First-principles data

At the DFT-r2SCAN level, KTeOF3 in P21 shows an electron DOS effective mass of 8.4 mₑ, a 300 K effective density of conduction-band states NC of 6.1e+20 cm⁻³, an energy distance from the lowest conduction band to the next of 0.00 eV, a hole effective mass of 31 mₑ, an effective hole mass for density of states calculations of 19 mₑ and an effective density of states at the valence band edge at room temperature of 2.1e+21 cm⁻³.